{"compound": "Sc2N", "space_group": "R-3m", "method": "PET-OMat-S (machine-learned potential)", "enthalpy of formation [eV per atom]": -1.29}
{"compound": "trigonal HfSn3S6Te2", "space_group": "P3m1, no. 156", "method": "LDA", "enthalpy of formation [eV per atom]": -0.63}
{"compound": "PtCuAl2", "space_group": "Cm", "method": "optB86b-vdW", "remark": "doubtful: it includes the strain energy of another functional's geometry", "enthalpy of formation [eV per atom]": -0.58}
{"compound": "A15 V3Sn", "method": "r2SCAN+D3(BJ)", "enthalpy of formation [eV per atom]": -0.13, "experiment": "formation enthalpy = -66.9 kJ/mol, or -0.173 eV/atom (cubic, 298 K)"}
{"compound": "rhombohedral Sc2Ru3Ir", "space_group": "R-3m, no. 166", "method": "MACE-MPA-0 (machine-learned potential)", "enthalpy of formation [eV per atom]": -0.45}
{"compound": "hexagonal LaIr3Ni2", "space_group": "P6/mmm, no. 191", "method": "MS-PBEl", "enthalpy of formation [eV per atom]": -0.40}
{"compound": "cubic AgCu", "space_group": "Pm-3m, no. 221", "method": "r2SCAN", "enthalpy of formation [eV per atom]": 0.14}
{"compound": "tetragonal RbKPdH2", "space_group": "I4mm, no. 107", "method": "PET-OMAD-S (machine-learned potential)", "enthalpy of formation [eV per atom]": -0.22}